Calculated properties

LaEuN3 (Cmcm) by r²SCAN -> net magnetization 1.1 μB/atom